GaAl₇N₈ in No. 8, substitutional Bi on the Al site, an ordered alloy, on the 4b site with 4 N neighbours at a mean 1.89 Å by HSE06 → distance between Bi and its nearest neighbor N in the +2 charge state 2.06 Å, Bi off-site displacement, q = +2 0.01 Å, distance between Bi and its nearest neighbor N in the +1 charge state 2.15 Å, Bi off-site displacement, q = +1 0.02 Å, distance between Bi and its nearest neighbor N in the 0 charge state 2.21 Å, Bi off-site displacement, q = 0 0.09 Å